compound  space group  system  theory  result  observed
CaTi3O7  Pnma  -  r²SCAN+rVV10  net spin moment 0.00 μB/atom  -
Sr₂CuAs₂O₈  C2/m, No. 12  -  r²SCAN+U  atomic volume 12.8 Å³ per atom  -
BaSrNBr  R3m, No. 160  -  a calculation of effective masses (r²SCAN on HSE06's structure, without spin-orbit coupling)  DOS effective mass of electrons m_de 1.46 m₀; valence-band DOS effective mass 25.23 m₀; mean hole effective mass m_h* 9.20 m₀; smallest splitting between the lowest and next conduction bands near the conduction band minimum 1.98 eV; electron effective mass in the lightest direction 0.59 m₀; heaviest principal electron mass 0.71 m₀  -
CuPt-ordered Ga₂AsP  R3m, No. 160  -  r²SCAN+rVV10  lattice thermal conductivity κ_a at room temperature from r2SCAN BTE calculations 44.28 W/(m K); κ_ph(300 K) parallel to b from the Peierls–Boltzmann equation at the r²SCAN level 44.28 W/(m K); c-axis phonon thermal conductivity κ_ph at room temperature (Boltzmann transport equation, r²SCAN meta-GGA) 40.50 W/(m K); κ-weighted median phonon MFP (r2SCAN, BTE, 300 K) 361.5 nm; average LTC at room temperature excluding isotope scattering, from r2SCAN Boltzmann transport calculations 44.22 W/(m K); Γ_4ph/Γ_total of heat-carrying phonons at room temperature (r2SCAN, BTE) 8.0 %  GaP0.5As0.5 (alloy, F-43m): thermal conductivity 0.14 W/(cm K) (polycrystal, 273 K, Te-, Se- or Si-doped, n = 2-4e18 cm-3)
titanium chromium rhodium boride (TiCrRh₂B₂)  P6̄2m, No. 189  -  r2SCAN  theoretical density 8.15 g/cm3; E_hull (compound itself excluded from the hull) 69 meV atom⁻¹; cohesive energy of the solid 5.86 eV per atom; density of states at the Fermi energy 0.39 per eV per atom  -
Cu₂CdSiTeS₃  Pmn2₁, No. 31  -  r2SCAN  theoretical density 4.84 g/cm3; E_hull (compound itself excluded from the hull) 64 meV atom⁻¹; cohesive energy of the solid 3.58 eV per atom  -
lutetium magnesium chromium sulfide (Lu₃Mg₂CrS₈)  R3̄m, No. 166  -  r2SCAN  shear modulus μ 29 GPa; E 77 GPa  -
calcium pyrotantalate (Ca₂Ta₂O₇)  C2/m, No. 12  (131̄) facet  r2SCAN  specific surface energy 0.91 J/m^2  -
bismuth tetratitanate (Bi₂Ti₄O₁₁)  C2/m, No. 12  -  HSE06  ε_inf 5.55; minimum optical phonon frequency at q = 0 -63 cm^-1; wavenumber of the highest vibrational mode at the Brillouin zone center with TO–LO splitting 991 cm^-1  -
LaAsP  P21/c  -  HSE06  computed direct gap E_g^dir 1.25 eV  -
BaCaSn intermetallic  Pnma, No. 62  -  r²SCAN+rVV10  enthalpy of formation -0.84 eV per atom  -
double perovskite Ba₂InSbO₆  -  -  r2SCAN  computed E_g 1.66 eV  -